DFT results

| compound | symmetry | case | method | result |
|---|---|---|---|---|
| NbV2Ga2 | - | (001) film, about 10 Å thick ({110} on the underlying tetragonal axes) | r2SCAN | density of states within about 0.2 eV of the Fermi level 0.690 states/eV per atom; spin polarisation near the Fermi level 12.05 %; largest spin moment on one atom 2.045 μB |
| Co₇RuSi₈ | R3, #146 | neutral vacant Si site (site 4 of 4), 32-atom cell, from the pure elements | PBEsol | formation energy 3.1 eV |